Computed values

| formula | symmetry | case | functional | remark | result |
|---|---|---|---|---|---|
| F-43m ZnTe with [Li_Zn] = 1.1×10²¹ cm⁻³ (6.25% of Zn sites) | - | periodic array of neutral dopants, at the undoped r2SCAN+rVV10 lattice, no spin-orbit coupling | DFT-r2SCAN | not checked against measurements | rigid-band Fermi energy measured downward from the valence band edge of the dopant-free host at matched hole density 0.252 eV; D(E_F) for rigid bands of the pure host at matched hole density 7e+21 per eV per cm³ |
| (0001) face of β-Si3N4 bearing 6.0 NH2 and 6.0 NH per 100 Å² | - | reaction N-H* + SiHMe(OEt)2 → N-SiHMe(OEt)* + EtOH (first ligand exchange), 1.50 nm² cell | rev-vdW-DF2//r2SCAN+rVV10 | not checked against measurements | adsorption energy E_ads of the reactant (negative = exothermic) -0.66 eV; reaction energy from separated reactants to separated products 0.09 eV; E(separated products) − E(separated reactants) at the best site found 0.01 eV; ΔE (separated reactants → adsorbed products, before desorption) -0.05 eV; desorption energy of the gas-phase product 0.14 eV |
| a regular Al-O bond near the interface of Al2O3 on 4H-SiC(0001) | - | 1.3 Å into the amorphous Al2O3 from interface 1, the Si face, (0001), of 4H-SiC against Al2O3, total charge 0, reaction: among the atoms of Al-O + HF, a step that breaks O-H and forms O-H | RPBE | one path at one site in one model; a more direct path may be much lower; not checked against measurements | E_TS − E_IS 1.08 eV; barrier height for the reverse reaction 0.71 eV |
| cubic Y2O3 | Ia-3 | Sb on Y's site, on the Y site with 6 O neighbours at a mean 2.28 Å, net spin 1 μB at charge +1 and 0 μB at charge 0 | DD-r2SCAN + one-dimensional multiphonon theory with HSE06 coupling | one charge is never the lowest (negative U); other routes probably dominate; such values missed their lab check badly, and real capture can be far faster | electron trapping cross-section at 300 K, direct multiphonon mechanism, trap charge +1 before capture 5e-20 cm² |
| Al1 Pd1 | P2_13 | Al_Pd–Pd_i defect pair, lowest such form found | RPBE + dilute-defect thermodynamics with r2SCAN vibrations | not checked against measurements | log10 of the equilibrium defect concentration per lattice site at 400 °C in the stoichiometric crystal -22.4; log10 of the equilibrium defect concentration per lattice site at 400 °C with 0.2 at.% excess Al -18.8; log10 of the equilibrium defect concentration per lattice site at 400 °C with 0.2 at.% excess Pd -26.0 |
| fluorinated monoclinic HfO2(001) with 7.6 × 10¹⁴ bridging F atoms/cm² | - | C atom (bonded to 3 H and C; one of 2 alike) of intact adsorbed Ru(EtCp)2, coverage 0.95 per nm² | r2SCAN on r2SCAN+rVV10 geometries | one of several forms of this termination; the surface is metastable, as it has a lower form | C Bader charge (ground state) 0.08 e; q_Bader(C) with the core hole (hole charge included) -1.07 e; core-hole-induced increase in the adsorbate's Bader electron count (overestimates CT) 0.06; range of initial-state C 1s core-level shifts among like atoms (max − min) 0.18 eV |
| bare Rh(111) surface | - | Cl atom (in Cl4W; bonded to W, and to Rh of the surface; one of 3 alike) of the adsorbed product of the step WCl5 → WCl4* + Cl*, coverage 1.01 per nm² | r2SCAN ΔSCF on r2SCAN+rVV10 geometries | not checked against measurements; the product may have lower forms | BE(Cl 2p3/2) + Φ(adsorbate-free surface) − BE(Cl 2p3/2, Cl bonded to H in HCl gas) -3.59 eV; Cl 2p3/2 BE shift, initial-state part (adsorbate-free surface WF added, reference: Cl bonded to H in gas-phase HCl) 0.85 eV; Cl 2p3/2 BE shift due to final-state effects, referenced to Cl bound to H in HCl vapor (WF of the adsorbate-free surface added to the BE) -4.44 eV |
| Al3 Ni2 | P-3m1 | vacancy-mediated Ti diffusion, on Ni's site, paired with a vacancy of Ni | optB86b-vdW on r2SCAN geometries | the same calculation in r2SCAN missed its lab check; an upper bound | E_a for diffusion at constant c_v 1.03 eV |
| otherwise hydrogen-terminated Ge(110) surface | - | reaction GeH3SiH3(g) → GeH3* + SiH3* (dissociative adsorption) at two bonded surface atoms (bare Ge and bare Ge), 1.36 nm² cell | HSE06-D3(BJ)//r2SCAN+rVV10 | r2SCAN+rVV10 missed its lab check on barriers; a lower path may exist | activation barrier relative to the adsorbed state 0.58 eV; transition-state energy relative to the separated reactants -0.03 eV; effective energy barrier (largest climb from any state to any later state on the path) 0.58 eV |
| layered hexagonal (held flat) AlN with Zn on 16.7% of the cation sites and Si on 16.7% of the cation sites | - | clamped to the wurtzite phase's (0001) plane at 0% biaxial strain, one quasi-random Al32Zn8Si8N48 cell | r2SCAN+rVV10 | not checked against measurements | cell length a 3.098 Å; c-axis lattice parameter 4.601 Å |
| Mo | Im-3m | ordered alloy formed by replacing 1 out of every 16 Mo atoms with Sc, neutral Mo15Sc cell of symmetry Pm-3m, in tension along [100], other stresses relaxed | RPBE | not checked against measurements; earlier instabilities weren't tested | ideal tensile strength σ_ideal at the first Cauchy stress maximum 25.0 GPa; critical engineering strain ε_c at peak tensile stress 13.2 %; Δσ_ideal/σ_ideal(pure host) -8.8 % |
| H-containing amorphous SiOCN (11 at.% H, simulated as Si40O40N18C10H14) | - | reaction Si-C + H2S → Si-SH + H-C of one molecule with one Si-C bond, at one 2.03 Å bond picked for a low transition state, with the attacked Si bonded to 1 O, 1 N and 2 C, and the leaving C to 4 Si at angles of 99°, 115° and 116° to the bond | r2SCAN+rVV10 | the glass is a bond-switching model | zero-point contribution to the precursor-state energy (referenced to the gas-phase molecule and pristine glass) 0.05 eV; zero-point energy correction to the reaction energy (relative to the free gas and the empty glass) 0.17 eV |
| reaction NiCp2* + H* → Ni(Cp)* + CpH* on Ni(111) | - | - | r2SCAN+rVV10//rev-vdW-DF2 | this method puts whole depositions too far uphill | surface reaction energy ΔE, each adsorbate in its own cell -1.06 eV |
| a-In-Zn-O (cation ratio In:Zn = 1:2) | - | O atom (bonded to 2 In and 2 Zn at 2.06 to 2.13 Å), defect-free, quenched sample 6 | DFT-r2SCAN | such values missed their lab check; a learned potential made the glass | ¹⁷O quadrupole coupling C_Q (eQV_zz/h) 1.75 MHz; electric-field-gradient (EFG) asymmetry η 0.87 |
| O interstitial near the SiO2/4H-SiC(11-20) interface | - | 1.0 Å into the amorphous SiO2 from interface 2, bonded to 2 Si at charge +2, bonded to 2 Si at charge -2, Fermi level at the VBM of 4H-SiC, against O2 molecules | DFT-r2SCAN | one site in one model; its rebonding leaves an atom further out short of a bond; not checked against measurements | E_form(q = -1) 1.56 eV; E_form(q = -2) 3.02 eV |
| beta-Ga2O3 | C2/m | Ca at the Ga position (Ca(Ga)), charge +1, spin 1, on the Ga site with 6 O at a mean 2.00 Å, about C1 symmetry, nucleus: Ca with 6 O at 2.16 to 2.31 Å, part of the defect, 2.31 Å from the atom with the most spin | DD-PBE0 on HSE06 geometries | the isotropic part lacks core polarization | A_iso(⁴³Ca) 1.62 MHz; anisotropic ⁴³Ca hyperfine constant b (A∥ = a + 2b) -0.34 MHz |
| Ba-substituted polar orthorhombic Hf0.5Zr0.5O2 with Ba on 3.12% of cation sites and 1.56% of the O sites vacant to compensate it | - | (111) film at -3% biaxial strain, one quasi-random Zr16Hf15BaO63 cell, uniform polarization reversal with oxygen crossing the cation planes, through Pbcm | r2SCAN+rVV10 | - | saddle-point volume per cation site 32.23 Å^3; computed bandgap (at the transition state) 4.1 eV |
| Cl_i in a-In-Zn-O (In:Zn = 2:1) | - | mean over sites | HSE06 (relaxed in HSE06) + transition-state theory with r2SCAN prefactors | a learned potential made the glass; not checked against measurements; a lower hop is often missed; one hop doesn't show how mobile it is | log₁₀ of the minimum-barrier Cl site-to-site hop rate (per s), charge -1, at 100 °C -5.9; log₁₀ of the minimum-barrier Cl site-to-site hop rate (per s), charge -1, at 250 °C -0.5; log₁₀ of the minimum-barrier Cl site-to-site hop rate (per s), charge -1, at 400 °C 2.4 |
| gas-phase abstraction Cu(Me-amd) + CH3 → Cu(CH3NC(CH2)NCH3) + CH4 | - | Me-amd: N,N'-dimethylacetamidinate | r2SCAN-D4//ωB97X-D3(BJ) | the same calculation in ωB97M-V missed its lab check on activation energies | activation enthalpy at 298 K relative to the separated reactants on the doublet surface 25.2 kJ mol⁻¹ |
| O vacancy with added H and F near the interface of orthorhombic Hf0.5Zr0.5O2(100) on amorphous SiO2 | - | 0.3 Å into the orthorhombic Hf0.5Zr0.5O2 from interface 1 | DFT-r2SCAN | one site in one model; not checked against measurements | energy to remove the bound H and F as free atoms at constant charge +2 7.45 eV; energy to remove the bound H and F as free atoms at constant charge +1 7.20 eV; energy to remove the bound H and F as free atoms at constant charge 0 8.06 eV; energy to remove the bound H and F as free atoms at constant charge -1 7.90 eV; energy to remove the bound H and F as free atoms at constant charge -2 7.99 eV; binding energy (positive if bound) relative to a free H atom and a free F atom (Fermi level at the VBM of orthorhombic Hf0.5Zr0.5O2) 7.45 eV |
| vacuum-separated Hf0.5Zr0.5O2 (011) slab containing 8 cation layers and constructed from the monoclinic structure (space group P21/c) | - | Hf and Zr in alternate planes, with 1 HCl taken up on each face per 38 Å² cell | r2SCAN+rVV10 | the same calculation in HSE06 missed its lab check; sensitive to the arrangement of H; the k-mesh can miss a band edge | IP (bulk VBM, higher-vacuum-level side) 8.03 eV; IP (bulk VBM, lower-vacuum-level side) 7.94 eV |
| bare Ir(111) | - | surface Ir atom (bonded to 9 Ir, and to C of the adsorbate; 0.1 Å above the adsorbate-free surface's top heavy atom; one of 3 alike) beside intact adsorbed HfCp(NMe2)3, coverage 0.98 per nm² | PBEsol ΔSCF on r2SCAN+rVV10 geometries | its lab check passed, but had no case like this; partly dissociated, with a bond stretched by over 18% | binding energy of the Ir 4f7/2 photoemission line (zero at the Fermi level, calibrated using one measured line) 60.49 eV; Ir 4f7/2 core-level shift with respect to the substrate line -0.32 eV |
| gaseous FeI2(CO)2 | - | name: dicarbonyldiiodoiron | G0W0@ωB97X-D3(BJ)//ωB97X-D3(BJ) | not checked against measurements; a ground state's spin is unsure | E_B of occupied level 1 (numbered from the HOMO, degenerate levels grouped) 9.2 eV; E_B of occupied level 2 (numbered from the HOMO, degenerate levels grouped) 9.3 eV; E_B of occupied level 3 (numbered from the HOMO, degenerate levels grouped) 9.4 eV; E_B of occupied level 4 (numbered from the HOMO, degenerate levels grouped) 9.5 eV; E_B of occupied level 5 (numbered from the HOMO, degenerate levels grouped) 9.5 eV; E_B of occupied level 6 (numbered from the HOMO, degenerate levels grouped) 9.5 eV |
| a-In-Ga-O (cation ratio In:Ga = 2:1) | - | O atom (bonded to 3 In and 1 Ga at 2.14 to 2.29 Å), defect-free, quenched sample 3 | DFT-r2SCAN | such values missed their lab check; a learned potential made the glass | ¹⁷O quadrupole coupling C_Q (eQV_zz/h) 2.88 MHz; electric-field-gradient (EFG) asymmetry η 0.39 |
| B-Nb2O5 | C2/c | Er at the Nb position (Er(Nb)) | DFT-HSE06 | a further charge may be stable | highest stable charge state 0.00 e; minimum stable charge q_min -2 e |
| GaAs(110) with OH singly bound to each top Ga and H singly bound to each top As | - | etch step *AsH + HCl(g) → Cl (on 1 Ga) + *AsH-H (HCl splitting its H-Cl bond), 1.35 nm² cell | r2SCAN+rVV10 | not checked against measurements; the surface is metastable, as it has a lower form | product energy with respect to the separated reactants -0.19 eV |
| clean InAs(110) | - | reaction H2S(g) → SH* + H* (dissociative adsorption; SH goes to the In atom and H to the As atom) at two bonded surface atoms (bare In and bare As), 1.57 nm² cell | ωB97M-V//r2SCAN+rVV10 | r2SCAN+rVV10 missed its lab check on barriers | activation barrier relative to the adsorbed state 1.19 eV; transition-state energy relative to the separated reactants 0.47 eV; activation energy for the back reaction 1.32 eV |
| monoclinic ZrO2 | P2_1/c | Mn at the Zr position (Mn(Zr)), charge +1, spin 2, about C1 symmetry, nucleus: O with 1 Mn at 2.05 Å and 2 Zr at 2.36 to 2.37 Å, 2.05 Å from the atom with the most spin | DFT-HSE06 | - | Fermi contact hyperfine coupling a_iso of ¹⁷O -12.6 MHz; ¹⁷O anisotropic HFCC A_aniso (A∥ = A_iso + 2A_aniso) -32.2 MHz; e²qQ/h for ¹⁷O -13.6 MHz; EFG asymmetry (V_xx − V_yy)/V_zz 0.49; N↑ − N↓ in the atom's Voronoi cell 0.867 electrons; s contribution to the site's PAW-sphere spin magnetisation 0.012 electrons |
| a-In–Ga–Zn–O with cation ratio In:Ga:Zn = 1:3:6 | - | O atom (bonded to 1 In and 3 Zn; 2.56 Å from the defect) at an O vacancy (charge +2; the missing O was bonded to 1 Ga and 3 Zn; nearest metals Zn at 2.3 Å, Zn at 2.5 Å, Zn at 2.6 Å, Ga at 2.8 Å and Zn at 3.2 Å) | DFT-r2SCAN | such values missed their lab check; a learned potential made the glass; includes a lasting rearrangement of the glass | ¹⁷O quadrupole coupling C_Q (eQV_zz/h) -1.56 MHz; electric-field-gradient (EFG) asymmetry η 0.17 |
| H-saturated Si(100)-2×1 (two H per dimer, one on each Si) | - | band of the N-C stretch of CH2 bonded to C and N (mixed with the N-C stretch of CH3 bonded to N; the higher in wavenumber of 2 such; 3 modes per cell) at the reacting site after the step Si-H* + Hf(NEtMe)4 → Si-Hf(NEtMe)3* + HNEtMe, 1.2 nm² cell | r2SCAN+rVV10 | the product may have lower forms | intensity-weighted mean harmonic frequency 1182 1/cm |
| amorphous In-Ga-Zn oxide (In:Ga:Zn = 1:2:1) | - | Zn atom (neighbours O at 1.95, 1.99, 2.13 and 2.28 Å; H at 1.69 Å; nearest metal Ga at 2.79 Å; 1.69 Å from the defect) at interstitial H (charge -1; as H on metal; nearest metals Zn at 1.7 Å, Ga at 1.9 Å, Zn at 2.4 Å, Ga at 2.5 Å and In at 3.4 Å) | DFT-r2SCAN | not checked against measurements; a learned potential made the glass; usually not the lowest form at this charge; without the cell's charged background, about 0.2 eV higher per unit of positive charge; with the core hole its sign may differ | Zn 1s BE shift (initial state only) vs. mean Zn BE of the defect-free film 0.17 eV; Zn 1s binding energy shift in the initial-state approximation, relative to the same atom without the defect 0.23 eV |
| zinc blende CdS | F-43m | Ag in an interstitial position (Ag(i)) | DFT-HSE06 | - | distance between Ag and its nearest neighbor S in the +1 charge state 2.58 Å |